PBEsol predicts that a tetragonal CuTiZr(110) slab [I4mm] (8.6 Å slab) has a surface energy σ of 2.0 J m⁻².
PBEsol gives a tetragonal MnRbSe₂(100) slab [I-4m2] (3.9 Å slab) a surface energy σ of 0.4 J m⁻².
HSE06 gives the (11-20) surface of Ru2BiO6 [P-31m] (5.2 Å film) (remark: doubtful: it includes the strain energy of another functional's geometry) a surface energy σ of 0.7 J m⁻².
EAM (force field) predicts that a tetragonal FePt₂W(110) slab [P4/mmm] (3.8 Å slab) has a surface energy σ of 2.4 J m⁻².
HSE06 predicts that a rhombohedral AlAsSZn(11-20) slab [R3m] (9.8 Å slab) has a surface energy σ of 0.6 J m⁻².
HSE12s predicts that the (10-11) surface of Ni2AuIn4 [R-3m] (10.7 Å film) (remark: doubtful: it includes the strain energy of another functional's geometry) has a surface energy σ of 0.8 J m⁻².
r2SCAN predicts that the (100) surface of V5Mo7 [C2/m] (19.4 Å film) has a surface energy σ of 3.0 J m⁻².
r²SCAN+SOC predicts that a tetragonal GaRhSr(101) slab [P4/nmm] (15.0 Å slab) (remark: doubtful: it includes the strain energy of another functional's geometry) has a surface energy σ of 1.1 J m⁻².
vdW-DF-cx gives a tetragonal Au₂CaMg₄(001) slab [P4₂/mnm] (8.9 Å slab) (remark: doubtful: it includes the strain energy of another functional's geometry) a surface energy σ of 1.1 J m⁻².
SevenNet-0 (machine-learned potential) predicts that the (100) surface of BaCo2Ge2 [I4/mmm] (9.9 Å film) has a surface energy σ of 0.8 J m⁻².
EAM (force field) gives a monoclinic Au₅Pd₇(100) slab [C2/m] (19.2 Å slab) a surface energy σ of 1.3 J m⁻².
BLYP predicts that the (010) surface of Cs2Cd2SPo2 [C2/m] (11.8 Å film) (remark: doubtful: it includes the strain energy of another functional's geometry) has a surface energy σ of 0.2 J m⁻².
EAM (force field) gives an orthorhombic MoTa₃(110) slab [Imma] (7.9 Å slab) a surface energy σ of 2.4 J m⁻².
PBEsol gives the (100) surface of θ-Al2O3 [C2/m] (22.9 Å film) a surface energy σ of 0.8 J m⁻². When Al2O3 (phase not stated) is measured, the mean surface energy is 0.905 J/m² (face).
HSE06 gives a tetragonal Al₄BaPt₄(101) slab [I4/m] (8.2 Å slab) (remark: doubtful: it includes the strain energy of another functional's geometry) a surface energy σ of 1.4 J m⁻².
LDA predicts that a tetragonal CoV₇(100) slab [I4/mmm] (10.3 Å slab) (remark: doubtful: it includes the strain energy of another functional's geometry) has a surface energy σ of 3.0 J m⁻².
r2SCAN gives a fcc iridium(311) slab [Fm-3m] (13.9 Å slab) a surface energy σ of 3.2 J m⁻².
HSE06 predicts that a hexagonal In₅NiY₃(10-10) slab [P-62m] (6.4 Å slab) (remark: doubtful: it includes the strain energy of another functional's geometry) has a surface energy σ of 1.1 J m⁻².
MACE-MPA-0 (machine-learned potential) predicts that a rhombohedral Ir₃PtRh₃(0001) slab [R-3] (8.8 Å slab) has a surface energy σ of 2.2 J m⁻².
PBEsol predicts that a tetragonal MoSi₂Ta₂(100) slab [P4/mbm] (13.1 Å slab) has a surface energy σ of 2.6 J m⁻².
r2SCAN gives an orthorhombic Cd₂MgSTe₂(010) slab [Imm2] (6.6 Å slab) a surface energy σ of 0.3 J m⁻².
HSE12s predicts that an orthorhombic BaBr₃Rb(100) slab [Pmmn] (12.2 Å slab) (remark: doubtful: it includes the strain energy of another functional's geometry) has a surface energy σ of 0.2 J m⁻².
PBEsol+SOC predicts that the (110) surface of Sc2HfGa [P4/mmm] (4.5 Å film) (remark: doubtful: it includes the strain energy of another functional's geometry) has a surface energy σ of 1.4 J m⁻².
HSE06 predicts that a cubic Al₂NiPt(110) slab [Fm-3m] (6.3 Å slab) (remark: doubtful: it includes the strain energy of another functional's geometry) has a surface energy σ of 1.4 J m⁻².
EAM (force field) predicts that a tetragonal ordered W₀.₅Mo₀.₅(100) slab [P4/nmm] (8.9 Å slab) has a surface energy σ of 2.4 J m⁻².
PBEsol predicts that an epsilon-Au₃In(001) slab (5.1 Å slab) has a surface energy σ of 0.6 J m⁻².
LDA predicts that a trigonal Al₃GaN₂P₂(11-20) slab [P3m1] (8.7 Å slab) (remark: doubtful: it includes the strain energy of another functional's geometry) has a surface energy σ of 0.6 J m⁻².
PET-MAD-S 1.6 (machine-learned potential) gives a monoclinic BrLiO₂Po(001) slab [P2₁/m] (14.4 Å slab) a surface energy σ of 0.7 J m⁻².
r²SCAN+rVV10 predicts that a wurtzite lithium bromide(10-10) slab (3.6 Å slab) (remark: doubtful: it includes the strain energy of another functional's geometry) has a surface energy σ of 0.2 J m⁻².
r²SCAN+rVV10 gives a monoclinic BF₆K₂(010) slab [Cm] (5.2 Å slab) a surface energy σ of 0.2 J m⁻².
TM gives an orthorhombic Cs₂Ni₃Te₄(110) slab [Fmmm] (5.7 Å slab) (remark: doubtful: it includes the strain energy of another functional's geometry) a surface energy σ of 0.6 J m⁻².
PBEsol gives the (100) surface of Mg2AgAlS4 [I-42m] (11.3 Å film) a surface energy σ of 0.9 J m⁻².